First-principles data

[r²SCAN] InGaZnO4 (amorphous, low density, 5.24 g/cm³), O atom (bonded to 1 Ga and 2 Zn; 3.48 Å from the defect) at an O vacancy (charge +2; the missing O was bonded to 1 In and 3 Zn; nearest metals In at 2.2 Å, Zn at 2.3 Å, Zn at 2.4 Å, Zn at 2.5 Å and Ga at 3.6 Å) (remark: such values missed their lab check; a learned potential made the glass; includes a lasting rearrangement of the glass): C_Q(¹⁷O) = 4.80 MHz, electric-field-gradient (EFG) asymmetry η = 0.39